First-principles data

Compound & Symmetry & System & Functional & ΔE$_f$ [eV/atom] & experiment \\
\hline
hexagonal CdS & - & - & r²SCAN & -0.81 & formation enthalpy = -161.9 kJ/mol (hexagonal) \\
YBiWO$_6$ & C2/m & - & HSE06 & -2.33 & - \\
La2NiOsI & P-6m2 & - & r²SCAN & -0.74 & - \\
Ti$_5$CuSb$_3$ & P6$_3$/mcm & - & r²SCAN & -0.55 & - \\
ThAl$_3$ & Pm$\bar{3}$m & - & r²SCAN & -0.30 & ThAl3 (P63/mmc): formation enthalpy = -26.7 kcal/mol (298 K) \\
chalcopyrite AgInS2 & I-42d & - & r2SCAN+rVV10 & -0.55 & - \\
Ba$_2$HfSnO$_6$ & P4/mmm & - & HSE06 & -2.86 & - \\
Cs$_4$SnSeCl$_4$ & P2$_1$/m & - & r2SCAN+rVV10 & -1.88 & - \\
NaMnO$_2$ & P2$_1$/c & - & r²SCAN & -2.03 & - \\
ScCr$_2$B$_4$ & Immm & spin polarization neglected & r²SCAN & -0.52 & - \\
GeF$_4$ & I$\bar{4}$3m & - & r2SCAN+D4 & -2.54 & - \\
CsTlHfF$_6$ & P$\bar{3}$ & - & r²SCAN & -3.43 & - \\